- Sr3Bi2 (R-3c, No. 167): DFT-r2SCAN length of lattice vector a 8.574 Å, unit-cell edge length c 21.84 Å
- YFBr2 (P6_3/mmc, No. 194), isolated sheet, 2-layer stack: HSE06+D3 electron affinity 3.14 eV
- Ba2Pd2SeS3 (Pm): evGW0@PBEsol calculated E_gap 0.92 eV
- NaCd2InS4 (Cm, No. 8): MACE-MPA-0 (machine-learned potential) heat of formation -0.73 eV/atom
- MgBi2O4 (C2/m, No. 12): HSEsol calculated E_gap 3.21 eV
- SrAu3Sn3 (Pmmn, No. 59), V(Au)^{0} (6-fold site), 28-atom supercell: DFT-r2SCAN mean density of states in a window of roughly ±0.4 eV centred on E_F 0.327 states/eV per atom
- CaCuSb (P6_3/mmc, No. 194): HISS mean density of states in a window of roughly ±0.4 eV centred on E_F 0.031 states/eV per atom
- NiAgF2 (R-3m), (11-20) surface, 4.4 Å film: DFT-HSE06 WF 3.21 eV
- CrCu8 (I4/mmm, No. 139), (110)-oriented surface, 10.8 Å thick film: r²SCAN+rVV10 WF 4.54 eV
- Ag3PSe4 (Pmn2_1, No. 31), (100)-oriented surface, 7.8 Å thick film: rVV10 VBM depth below vacuum 5.54 eV
- MgCd2STe2 (P3m1, No. 156), (11-20)-oriented surface, 8.8 Å thick film: HSEsol calculated E_gap 2.43 eV
- Sr3BiO6 (R-3), Sb substituting for Bi, 1 in 4: TASK mean density of states in a window of roughly ±0.4 eV centred on E_F 1.037 states/eV per atom
- RuPdAs (F-43m, No. 216), (110)-oriented surface, 6.1 Å thick film: DFT-HSE06 mean density of states in a window of roughly ±0.2 eV centred on E_F 0.350 states/eV per atom
- lakargiite (CaZrO3), Au(Zr), 1 out of 8: DFT-HSE06 calculated largest E_g near the Fermi energy 1.465 eV, calculated electronic gap between occupied and empty levels 1.253 eV, total magnetic moment per cell 1 Bohr magnetons, largest local magnetic moment (spin contribution) 0.405 Bohr magnetons
- MgNiO3 (Pnma, No. 62), (100)-oriented surface, 10.2 Å thick film: DFT-r2SCAN electron affinity 6.41 eV
- LiYPo2 (R-3m): DFT-HSE06 length of lattice vector a 4.427 Å, unit-cell edge length c 21.67 Å, density ρ 6.958 g cm⁻³, average nearest-neighbor distance 3.114 Å, shortest interatomic distance 3.099 Å
- VOF2 (Pnn2, No. 34): r²SCAN+D3(BJ)-ATM calculated largest E_g near the Fermi energy 2.165 eV, calculated electronic gap between occupied and empty levels 1.114 eV
- wurtzite MgTe, Nb(Mg), 1 out of 24: DFT-r2SCAN (remark: doubtful: the run may have ended in a false, metastable or unconverged electronic or spin state) ΔE_sub 3.68 eV
- W4Mo5 (I4/mmm): DFT-r2SCAN length of lattice vector a 9.476 Å, unit-cell edge length c 3.157 Å
- La3Y2Au3 (Immm), (001) surface, 10.9 Å film: DFT-HSE06 (remark: doubtful: it includes the strain energy of another functional's geometry) specific surface energy 1.29 J/m²
- ordered Ta0.5Nb0.5W0.5Mo0.5 (P4mm, No. 99), (110)-oriented surface, 4.5 Å thick film: DFT-PBEsol specific surface energy 3.03 J/m²
- Sc4Ir3Ni (I4/mmm), Fe substituting for Ir (site 1 of 2), 1 in 12: DFT-PBEsol mean density of states in a window of roughly ±0.4 eV centred on E_F 0.438 states/eV per atom
- YRu2CP (Cmcm): optB88-vdW mean density of states in a window of roughly ±0.2 eV centred on E_F 0.328 states/eV per atom
- Y2LuSc3Pd6 (Immm, No. 71): DFT-r2SCAN mean atomic volume 19.4 Å³/atom